Calculated properties

DFT-PBEsol predicts that rhombohedral InAlAsSb(11-20) (R3m, rhombohedral) (thickness t = 4.3 Å) has a surface energy of 0.41 J/m2.